Calculations on a (110)-oriented film of LaPt (~13 Å thick, outermost La replaced by Sc) with r2SCAN meta-GGA yield a work function of 3.93 eV.
Calculations on the (11-20) surface of TiCuAl (space group P-6m2) (6.3 Å film) with r2SCAN+rVV10 yield a work function of 4.50 eV.
Calculations on NiAgCu4(10-10) surface (space group #164) (9.0 Å thick layer) with HSE06 hybrid DFT (remark: doubtful) yield a work function of 4.30 eV.
Calculations on MgNbZn2(110) surface (space group #123) (4.1 Å thick layer) with HSE06 hybrid DFT yield a work function of 3.50 eV.
With HSE03, we obtain for ZrAuGa(11-20) surface (space group #186) (8.7 Å thick layer) a work function of 4.51 eV.
With DFT (PBEsol), we obtain for MnFe7(100) surface (space group #139) (9.9 Å thick layer) a work function of 4.98 eV.
With DFT (PBEsol), we obtain for Hf8Al(101) surface (space group #139) (7.8 Å thick layer) a work function of 3.68 eV.
Calculations on a (101)-oriented film of tantalum diarsenide (TaAs2) (~10 Å thick, outermost As replaced by P) with DFT-LDA yield a work function of 5.16 eV.
Calculations on YPd2Sb(10-10) surface (space group #194) (11.7 Å thick layer) with HSE06 hybrid DFT yield a work function of 3.49 eV.
With DFT (PBEsol), we obtain for Zr2RhAu6(010) surface (space group #12) (5.8 Å thick layer) a work function of 4.65 eV.
With r2SCAN+SOC, we obtain for the (010) surface of Hf5Zr2N2 (space group C2/m) (4.4 Å film) a work function of 3.42 eV.
With HSE06 hybrid DFT, we obtain for LaGa3(010) surface (space group #12) (10.6 Å thick layer) a work function of 3.76 eV.
Calculations on the (100) surface of SrAuZn2Sn (space group I4mm) (6.7 Å film) with DFT (PBEsol) yield a work function of 3.78 eV.
With DFT (PBEsol), we obtain for a (11-20)-oriented film of BaAgSi (thickness: approx. 11 Å, indexing: ordered cell, substitution: Zn for outermost Ag) a work function of 3.11 eV.
Calculations on LaCu2P2(100) surface (space group #129) (8.4 Å thick layer) with DFT (PBEsol) yield a work function of 3.93 eV.
Calculations on a freestanding sheet of Ti2ZrMoTe8 (space group #10) (2-layer-thick film) with r2SCAN+rVV10 (remark: not the ground state) yield a work function of 5.06 eV.